Interstitial N at the prismatic ⟨a⟩ edge dislocation in Ru (P6<sub>3</sub>/mmc) (slip vector 1/3⟨11-20⟩, slip plane (1-100), dislocation line parallel to [0001], linear defect density 1 per 8.5 Å) was studied in GGA-PBEsol, where its d<sub>NN</sub>(N) at the dislocation core equals 1.95 Å, its Löwdin atomic charge of N at the dislocation core equals -0.61 e, its distance of the lowest-energy site from the dislocation core centre equals 1.5 Å and its excess Voronoi volume of its most stable site in the clean dislocation core equals 10.6 %.
monoclinic Hf<sub>0.5</sub>Zr<sub>0.5</sub>O<sub>2</sub>, space group P21/c, doped with iron (6.25% of cation sites) and containing 1.56% compensating oxygen vacancies (σ = 0, single SQS configuration, Hf<sub>15</sub>Zr<sub>15</sub>Fe<sub>2</sub>O<sub>63</sub>) was studied in r²SCAN (remark: not checked against measurements), where its calculated VBM–CBM gap (counting any defect levels) equals 1.96 eV.
Within harmonic transition-state theory on rev-vdW-DF2, the reaction AlH2(N(CH3)3)* → AlH2* + N(CH3)3* on Al/Sc-terminated Al3Sc(111) (remark: this method missed its lab check on barriers) is found to have a log10 of the forward rate coefficient in s⁻¹ at 200 °C of 7.2, a log10 of the forward rate coefficient in s⁻¹ at 300 °C of 8.3, a log10 of the forward rate coefficient in s⁻¹ at 400 °C of 9.1 and a log10 of the reverse rate constant in s⁻¹ at 300 °C, per site at unit coverages of 8.3.
a cluster of 2 Ta atoms on Si(111) with each top Si atom bonded to one CH<sub>3</sub> (without surface reaction) was studied in GGA-PBEsol (remark: the same calculation in r2SCAN+rVV10 missed its lab check; may include a change of the surface itself; rests on an intact structure that is metastable against reacting with the surface; a lower structure may have been missed), where its energy of the heaped or upright form less the flat-lying form equals -0.90 eV.
single Li atom on suspended single-layer 1T-HfSe<sub>2</sub> with one V_Se in the top face (adatom binding site reached from the lower side) was studied in r²SCAN+rVV10, where its Q<sub>B</sub>(Li) equals 0.91 e, its m<sub>Hirshfeld</sub>(Li) equals 0.00 Bohr magnetons, its net spin moment equals 1 Bohr magnetons and its minimum Li–Se distance equals 2.48 Å.
Within RPBE on r²SCAN+rVV10 geometries, one Co atom on free-standing monolayer 1T-PtSe2 with two Se vacancies, one in each face and as close as they can be (remark: not checked against measurements; leaving the opening costs more) is found to have a permeation barrier across the sheet, referenced to the landing site of 0.65 eV.
the O-doped Σ17(530)[001] symmetric tilt grain boundary in bcc Mo (interstitially segregated, 1.15 solute atoms per square nanometre) was studied in r²SCAN + Landauer transport (remark: this method missed its lab check on pure metals' clean boundaries; may not be converged), where its excess specific resistance relative to the clean boundary equals 0.009 fΩ m², its area-specific resistance equals 0.869 fΩ m², its electron reflection coefficient R (mean) equals 51.0 % and its areal Landauer conductance equals 0.5867 ×10¹⁵ S/m².
Within RPBE, Cu on the Al site at the coincidence interface between RuAl(110) and Ti-terminated TiN(111) (solute coverage 1 atom per 1.64 nm², 13:21 coincidence cell, 11.3° rotation, TiN strained 1.7% and -1.2%) (remark: not checked against measurements; an idealized interface, with no sites tried inside the TiN) is found to have an E<sub>seg</sub>,min (from a substitutional site in bulk RuAl, negative if bound) of -0.43 eV.
Within GGA-PBEsol, off-center Cl on Ru's site in Al<sub>3</sub>Ru<sub>2</sub> (I4/mmm) (remark: not checked against measurements) is found to have a formation energy above that of the most favorable Cl site, at the Ru-rich extreme where the formation energy of a native defect falls to zero of 3.49 eV, a formation energy above that of the most favorable Cl site, at the Al-rich extreme where the formation energy of a native defect falls to zero of 0.00 eV and a ΔE<sub>f</sub> relative to the most stable Cl site (midpoint chemical potentials) of 1.67 eV.
Sr-doped wurtzite ZnO with Sr on 16.7% of cation sites (zero stress, single Zn<sub>40</sub>Sr<sub>8</sub>O<sub>48</sub> SQS, lowest-energy unconstrained switching path found, 48 f.u. reversed) was studied in r²SCAN+rVV10, where its V/N<sub>cation</sub> at the transition state equals 26.20 Å³, its c/a ratio at the saddle point equals 1.607 and its calculated VBM–CBM gap (at the transition state) equals 1.53 eV.
Pt2Al3 (P-3m1) (averaged over orientations, single crystal with fully diffuse surfaces) was studied in PBEsol + a Boltzmann size-effect model (remark: not checked against measurements; its bulk resistivity comes from a calculation that missed its lab check), where its thin-film resistivity at 295 K and 5 nm thickness equals 22.7 μΩ-cm, its thin-film resistivity at 295 K and 10 nm thickness equals 15.3 μΩ-cm, its thin-film resistivity at 295 K and 20 nm thickness equals 11.1 μΩ-cm and its thin-film resistivity at 295 K and 50 nm thickness equals 8.32 μΩ-cm.
The reaction O-H* + HfCp(OMe)3 → O-Hf(C5H5)(OMe)2* + MeOH (HfCp(OMe)3 = (cyclopentadienyl)trimethoxohafnium) on amorphous SiO<sub>2</sub> surface with an OH density of 4.1 nm⁻² (A = 1.45 nm², P = 10 Pa) was studied in transition-state theory on HSE06-D3(BJ)//r²SCAN+rVV10 (remark: not checked against measurements; one patch of a glass that a learned potential made; the slab has a lower form), where its Arrhenius activation energy for desorption of the gaseous product at 250 °C equals 0.41 eV and its log10 k in s⁻¹ for the product desorption step at 250 °C equals 13.0.